| Crystal | Symmetry | Case | measured | Functional | Result |
|---|---|---|---|---|---|
| YSc3C2Se2 | P3m1 | - | - | PBEsol | density of states within about 0.2 eV of the Fermi energy 0.101 states/eV per atom; G<sub>VRH</sub> 81.46 GPa; isotropic Young's modulus in the Voigt–Reuss–Hill (VRH) scheme 198.8 GPa; C11 216.7 GPa; C12 67.14 GPa; C13 64.78 GPa |
| Sc2Ir3Ga | R-3m | - | - | LDA | density of states within about 0.2 eV of the Fermi energy 0.640 states/eV per atom |
| corundum-type V2O3 | R-3c | -3.6% biaxial strain in the (10-10) plane, other dimensions held | unstrained V2O3 (R-3c): ordered moment = 1.2 μB (for V) | LDA | density of states within about 0.2 eV of the Fermi energy 0.595 states/eV per atom; spin polarisation near the Fermi level 62.56 %; highest spin moment of any atom 1.155 Bohr magnetons |
| orthorhombic NiZnGa | Pmmm | - | - | PBEsol | density of states within about 0.2 eV of the Fermi energy 0.377 states/eV per atom; mean Fermi velocity ⟨v<sub>F</sub>⟩ 7.103 10⁵ m/s; G<sub>VRH</sub> 56.24 GPa; isotropic Young's modulus in the Voigt–Reuss–Hill (VRH) scheme 145.8 GPa; ν<sub>VRH</sub> 0.296; longitudinal wave velocity of the polycrystalline aggregate 5.146 km/s |